Calculated properties

Calculations on yttrium iron boride (YFe2B2) (I4/mmm) with r2SCAN yield a bulk modulus of 141 GPa. With r2SCAN, we obtain for NaTaO2 (P63/mmc) a total magnetic moment per atom of 0.0 Bohr magnetons per atom. With r2SCAN, we obtain for the (110) surface of Au2MoO6 (P42/mnm) (remark: perhaps lowered by a distortion) a surface energy per unit area of 0.2 J m⁻². With r2SCAN+rVV10, we obtain for intermetallic ScNiZn3Bi4 (Pm) a mean atomic volume of 23 Å^3/atom. With r2SCAN+rVV10, we obtain for strontium silver fluoride (SrAg2F4) (I4/mmm) a calculated direct band gap of 1.19 eV. Calculations on lead copper titanium oxide (Pb6CuTi5O17) (P4mm) with r2SCAN+rVV10 yield a total magnetic moment per atom of 0.0 Bohr magnetons per atom. Calculations on Sc2WO5 (P21/c) with r2SCAN yield a mean atomic volume of 11 Å^3/atom. Calculations on strontium platinum carbide (Sr3PtC2) (R-3m) with r2SCAN yield a theoretical density of 6.20 g/cm^3 and a cohesion energy of 4.27 eV/atom. Calculations on manganese titanium nitride (Mn2Ti3N5) (R-3m) with r2SCAN+U yield a site magnetic moment (max.) of 4.11 μB, a volume magnetization μ0M of 0.00 T, a spin polarization ratio at the Fermi energy (absolute value) of 0.00 % and a min(E_non-FM) − EFM of -65 meV per magnetic atom. Calculations on MgIn2SiN4 (Pna21) with r2SCAN yield a theoretical density of 5.45 g/cm^3, a formation energy with respect to competing phases of 27 meV per atom and a cohesion energy of 4.50 eV/atom. Calculations on rhombohedral double perovskite Sr2CrOsO6 (element: Cr) with r2SCAN+U+V yield an average linear-response Hubbard U (r2SCAN) of 6.21 eV and an average intersite interaction V with the ligands from r2SCAN linear-response theory of 1.37 eV. Calculations on the (210) surface of B2 FeCo (Pm-3m) with r2SCAN yield an electron work function of 4.3 eV. In the lab, FeO (Fm-3m) shows a density of 5.87 g/cm³. Calculations on iron oxide (FeO) (C2/c) with r2SCAN+U yield a theoretical density of 5.80 g/cm^3 and a formation energy with respect to competing phases of 18 meV per atom. Calculations on potassium thallium iron oxide (KTl2Fe3O6) (P2_1) with r2SCAN+rVV10 yield a total magnetic moment per atom of 0.0 Bohr magnetons per atom. With r2SCAN, we obtain for potassium dysprosium fluoride (K3DyF6) (P6_3/mmc) a mean atomic volume of 22 Å^3/atom. Calculations on nickel titanium oxide (Ni3TiO5) (P2_1/m) with r2SCAN+U yield a theoretical density of 5.45 g/cm^3. Calculations on cobalt palladium selenide (CoPd5Se4) (I222) with r2SCAN yield a heat of formation of -0.2 eV/atom. With r2SCAN, we obtain for Rb6Sr6Lu6Ag2SnTe7O42 (R-3) a total magnetic moment per atom of 0.0 Bohr magnetons per atom. Calculations on silver tungsten oxide (Ag2W2O7) (Fd-3m) with HSE06 yield a total magnetic moment per atom of 0.0 Bohr magnetons per atom. With optB86b-vdW, we obtain for GeSi2Te3 (R3m) a theoretical density of 5.20 g/cm^3, a formation energy with respect to competing phases of 72 meV per atom and a N(EF) of 0.06 per eV per atom. With r2SCAN, we obtain for Ba2ScSbO6 (Fm-3m) a bulk modulus of 154 GPa. With r2SCAN+DMFT on the frontier bands at 600 K with U = 3.5 eV and J = 0.45 eV, we obtain for monoclinic V2O3 (u: 3.5, j: 0.45, bands: r2scan, kelvin: 600) an instantaneous local magnetic moment along one axis from DMFT on the frontier bands of 1.87 μB. Calculations on strontium bismuth nickel selenide (SrBi2NiSe5) (Pnma) with r2SCAN yield a site magnetic moment (max.) of 1.40 μB, a volume magnetization μ0M of 0.00 T and a min(E_non-FM) − EFM of -14 meV per magnetic atom. With r2SCAN, we obtain for CoOF (Pmn2_1) a maximal altermagnetic spin-splitting energy of 0.49 eV, an avg. altermagnetic splitting ΔE_avg of 0.045 eV and an energy gain of the most stable altermagnetic configuration over the lowest non-altermagnetic one of 21.8 meV per magnetic atom. Calculations on lanthanum copper titanium oxide (La2CuTiO6) (I-4m2) with HSE06 yield a site magnetic moment (max.) of 0.76 μB and a volume magnetization μ0M of 0.00 T. Calculations on BaOs2O6 (P4/mmm) with r2SCAN yield a heat of formation of -1.6 eV/atom. Calculations on intermetallic MnCoIr2 (P4/mmm) with r2SCAN yield a theoretical density of 15.56 g/cm^3, a formation energy with respect to competing phases of 84 meV per atom, a cohesion energy of 5.71 eV/atom and a N(EF) of 0.69 per eV per atom. Calculations on SrB2O3(OH)2 (P2_1) with r2SCAN+rVV10 yield a shear modulus G of 42 GPa and a Young's modulus of 110 GPa. Calculations on Mo2Si2O7 (C2/m) with r2SCAN+U yield a site magnetic moment (max.) of 1.77 μB, a volume magnetization μ0M of 0.00 T and a min(E_non-FM) − EFM of -11 meV per magnetic atom. Calculations on Cu6InP3 (Pmm2) with r2SCAN+rVV10 yield a theoretical density of 6.40 g/cm^3, a formation energy with respect to competing phases of 70 meV per atom, a cohesion energy of 3.88 eV/atom and a N(EF) of 0.37 per eV per atom. With r2SCAN+U, we obtain for Ni2CrOsO6 (R-3) a heat of formation of -1.4 eV/atom. Calculations on SrTb2Fe2O7 (P42/mnm) with r2SCAN+U+rVV10 yield a shear modulus G of 78 GPa and a Young's modulus of 203 GPa.